Simulation summary

compound & symmetry & case & functional & result \\
\hline
FeAsO4 & C2 & on the lattice of FePO4 & LC-ωPBE & calculated energy band gap 9.91 eV \\
Ca2Li4Zn3Ga & P-4m2 & - & GGA-PBEsol & atomic volume 19.9 Å³ per atom \\
V$_{2}$MnPd$_{9}$ & P4/mmm, tetragonal & - & GGA-PBEsol & aggregate shear-wave velocity V$_{S}$ 2.907 km/s; Debye temperature derived from elastic moduli 399.7 K \\
KAgGe$_{2}$H$_{6}$ & Pm, monoclinic & - & GGA-PBEsol & aggregate shear-wave velocity V$_{S}$ 1.169 km/s; Debye temperature derived from elastic moduli 151.1 K \\